DFT results

With r2SCAN meta-GGA, we obtain for monoclinic AgNaCsF₆ in C2 an electron DOS effective mass of 16 m0, an effective density of states in the conduction band at room temperature of 1.7e+21 per cm³, a spin splitting between the conduction band edges of 0.30 eV, an effective mass (holes) of 27 m0, a density of states effective mass of holes of 13 m0 and a valence band effective density of states Nv at room temperature of 1.2e+21 per cm³.

With r2SCAN meta-GGA, we obtain for MgGaSi in Pnma a spectral position of the reflectivity minimum of 580 nm and a reflectivity at the bottom of the spectral dip of 60 %.

With r2SCAN meta-GGA, we obtain for FeCo2CuN in P4/mmm a log-log slope of magnetic moment versus volume of 0.82 and a bulk modulus under hydrostatic loading of 196 GPa.

With r2SCAN meta-GGA, we obtain for Bi6TiO8(PO4)2 in C2 a mean Bader effective charge QB of Bi of 2.01 e, a mean Bader effective charge QB of Ti of 2.38 e, a mean Bader effective charge QB of P of 3.85 e and a mean Bader effective charge QB of O of -1.38 e.